| formula | space group | case | method | electron affinity [eV] |
|---|---|---|---|---|
| monoclinic CdTlFBr2 | P2_1/m | sheet, layer count 2 | r²SCAN+rVV10 | 3.16 |